## Cs2KMoBrF5 [I4mm], +3% biaxial strain in the (001) plane, other dimensions held
CHGNet 0.3.0+D3(BJ) (machine-learned potential) results
remark: without LO-TO splitting
highest zone-center phonon: 480 cm-1

## AgCu5 [Pmmm]
MACE-MPA-0 (machine-learned potential) results
volume: 13.1 Å³/atom

## tetragonal Mg₃Cd₃Zn₂O₈ [No. 99]
DFT-r2SCAN results
lattice constant a: 3.158 Å
lattice constant c: 17.69 Å
density: 6.296 g/cm³
mean distance to the nearest neighbour: 2.102 Å

## hexagonal NaBrF₂ [No. 194], -0.5% uniaxial strain along [0001]
BEEF-vdW results
volume: 19.5 Å³/atom